Computed values

the fcc copper (111) junction with a 4-atomic-plane rock-salt ZrN(001) liner (listed from the bottom up, matched at 15:8:15 surface cells, strained by up to 1.7%, close-packed rows parallel, the two leads aligned) was studied in RPBE (remark: the same calculation in r2SCAN missed its lab check; an idealized interface), where its Wa(ZrN on bottom Cu) equals 1.00 J/m^2.